Calculated properties

* O-vacancy defect in a-In-Sn-Zn-O of metal composition In:Sn:Zn = 1:1:1 (atomic), EF at the CBM, referenced to ½O2: DD-PBE0 (remark: a learned potential made the glass; not checked against measurements; some of its traps are shallow in r2SCAN, and may ionise in a larger cell) standard deviation of the defect formation energy across sites (q = 0) 0.40 eV
* F on O's site in amorphous Ga-Zn oxide (Ga:Zn = 1:5), Fermi level at the conduction band minimum, against ½F2 and ½O2: HSE06 (relaxed in HSE06) (remark: a learned potential made the glass; not checked against measurements) standard deviation of the defect formation energy across sites (q = +1) 0.36 eV